We ran r2SCAN on an O atom (bonded to 1 In and 3 Zn at 1.90 to 2.21 Å) in amorphous phase of In-Ga-Zn-O with 5:1:3 cation stoichiometry (defect-free quenched configuration #1) (remark: such values missed their lab check; a learned potential made the glass) and found that its ¹⁷O quadrupolar coupling constant C_Q is -2.51 MHz and its quadrupolar asymmetry parameter ηQ is 0.88.
When an O atom (of a hydroxyl; neighbours Zn at 2.07 Å (which has 5 O), Zn at 2.09 Å (5 O), In at 2.26 Å (7 O); H at 0.988 Å; 0.99 Å from the defect) at interstitial H (charge +1; as a hydroxyl; nearest metals Zn at 2.2 Å, Zn at 2.4 Å, Zn at 2.7 Å, In at 2.7 Å and In at 2.9 Å) in amorphous InGaZnO4 is calculated with HSE06 on r2SCAN geometries (remark: such values missed their lab check; a learned potential made the glass), the ¹⁷O quadrupolar coupling constant C_Q is -5.11 MHz and the quadrupolar asymmetry parameter ηQ is 0.35.
We ran HSE06 on r2SCAN geometries on an O atom (bonded to 1 In, 1 Ga and 1 Zn at 1.84 to 2.15 Å) in amorphous In-Ga-Zn oxide (In:Ga:Zn = 4:1:1) (defect-free, quenched sample 4) (remark: such values missed their lab check; a learned potential made the glass) and found that its ¹⁷O quadrupolar coupling constant C_Q is 6.44 MHz.
We ran HSE06 on r2SCAN geometries on an O atom (bonded to 3 Ga at 1.90 to 1.98 Å) in amorphous oxide of Ga and Zn in the atomic ratio 5:1 (defect-free quenched configuration #2) (remark: such values missed their lab check; a learned potential made the glass) and found that its ¹⁷O quadrupolar coupling constant C_Q is 5.95 MHz.